a single Al adatom on TiN(111), with a full layer of NH in the places of the next N by transition-state theory on rev-vdW-DF2 with r²SCAN+rVV10's prefactor (remark: the same calculation in r2SCAN+rVV10 missed its lab check on barriers; an idealized termination) -> rate constant k_hop(25 °C) per path, easiest direction 20 s⁻¹, rate constant k_hop(100 °C) per path, easiest direction 4100 s⁻¹, rate constant k_hop(250 °C) per path, easiest direction 1.8e+06 s⁻¹, rate constant k_hop(400 °C) per path, easiest direction 5.3e+07 s⁻¹
Ge on Zn's site with added H near the interface of amorphous HfO2 on amorphous InGaZn4O7, 2.3 Å into the amorphous InGaZn4O7 from interface 1 by HSE06 hybrid DFT (remark: one site in one model; not checked against measurements) -> binding energy versus interstitial H 5.8 Å into amorphous InGaZn4O7, positive if bound, p-type limit with EF at the a-InGaZn4O7 VBM 0.65 eV, E_bind (> 0 if bound) relative to interstitial H 5.8 Å into amorphous InGaZn4O7, EF at CBM (a-InGaZn4O7) 0.65 eV
electron-impact dissociative attachment of GeFI3 gas forming GeI3 and F⁻ by r²SCAN-D4//ωB97X-D3(BJ) (remark: not checked against measurements) -> Eth (thermochemical, 0 K) 1.39 eV
methylated silica glass (SiCOH) with equal numbers of methyl groups and Si atoms (simulation cell Si22C22O33H66), one triplet O2 molecule, diffusion bottleneck in a single cell, its center 1.68 Å from the closest atom of the guest-free glass, closest contact d(O–H) = 2.18 Å by r²SCAN+rVV10 (remark: not checked against measurements; the glass is a bond-switching model; the search can miss sites where the gas takes an electron or reacts; what the saddle joins is unconfirmed; the barrier is only a lower bound for its path; a lower path may be missing; the top is approximate, as no saddle converged) -> ETS − E_gas for permeation (TS: highest point of the easiest path through the glass, gas: free-gas reference state) 0.31 eV, ETS − E_min for diffusion (TS: highest point of the easiest path through the glass, min: lowest-energy site) 0.51 eV, change in the permeation barrier due to zero-point motion 0.03 eV